Calculated properties

r2SCAN+rVV10 gives a-Sb19Ge13Te68 (remark: a learned potential made the glass) a gravimetric density of 5.691 g cm⁻³, a modulus of elasticity in tension of 21.2 GPa, an average coordination number of 2.63, an avg. bond length of 2.803 Å and an E_form of 0.0365 eV atom⁻¹. r2SCAN meta-GGA gives amorphous 63HfO2-26La2O3-11Ta2O5 (mol%) (remark: a learned potential made the glass) a zero-frequency dielectric constant of 23.9. r2SCAN with HSE06's shift gives amorphous Si75Zr25 oxynitride with 56% N (remark: a learned potential made the glass) a calculated optical band gap (Tauc) of 3.88 eV and a RI at 633 nm of 1.998. r2SCAN meta-GGA predicts that a-Co38B27Fe21Si14 (remark: a learned potential made the glass) has a gravimetric density of 7.096 g cm⁻³, an average coordination number of 11.6, an avg. bond length of 2.375 Å and an E_form of -0.0837 eV atom⁻¹. r2SCAN meta-GGA gives a-Ge30S36Te34 (remark: a learned potential made the glass) a zero-frequency dielectric constant of 13.7. r2SCAN meta-GGA predicts that amorphous Zr58La25Ti17 oxide (remark: a learned potential made the glass) has a zero-frequency dielectric constant of 24.7. r2SCAN with HSE06's shift predicts that amorphous 29.4Al2O3-29.4La2O3-41.3HfO2 (mol%) (remark: a learned potential made the glass) has a calculated optical band gap (Tauc) of 5.79 eV and a RI at 633 nm of 1.940. r2SCAN meta-GGA predicts that a-Si0.54Ca0.2Al0.16B0.1O1.055N0.41 (remark: a learned potential made the glass) has a zero-frequency dielectric constant of 7.12. r2SCAN meta-GGA gives amorphous 90HfO2·10ZrO2 (remark: a learned potential made the glass) a zero-frequency dielectric constant of 22.2. r2SCAN with HSE06's shift gives amorphous 62.6SiO2-22.7Al2O3-14.7ZrO2 (mol%) (remark: a learned potential made the glass) a calculated optical band gap (Tauc) of 5.76 eV and a RI at 633 nm of 1.622. r2SCAN with HSE06's shift gives amorphous 96.4ZrO2-3.6Lu2O3 (mol%) (remark: a learned potential made the glass) a calculated optical band gap (Tauc) of 5.04 eV and a RI at 633 nm of 2.214. r2SCAN+rVV10 gives a-Al0.58La0.42O0.644N0.571 (remark: a learned potential made the glass) a gravimetric density of 4.811 g cm⁻³, a modulus of elasticity in tension of 109 GPa, an average number of nearest neighbors per cation of 4.95, an avg. bond length of 2.198 Å and an E_form of -2.45 eV atom⁻¹.